crystal & symmetry & method & result \\
\hline
Ba2ZnCd3O6 & C2 & MACE-MPA-0 (machine-learned potential) & Γ-point frequency of the computational cell's topmost phonon branch 488.1 cm⁻¹ \\
BaZrPb2O6 & P4mm & PBEsol0 & computed band-gap energy 2.4 eV \\